[DFT-PBE] AsGaInP (No. 8), ε_biax = +3% in the (001) plane: lattice constant a = 14.14 Å, lattice constant b = 4.250 Å, lattice constant c = 7.043 Å, density = 4.649 g/cm³, mean distance to the nearest neighbour = 2.498 Å, shortest distance from In to its first shell of neighbours = 2.592 Å